We ran r2SCAN meta-GGA on the (100) surface of ScMo2O6 (space group P42/mnm) and found that its surface energy per unit area is 1.16 J m-2.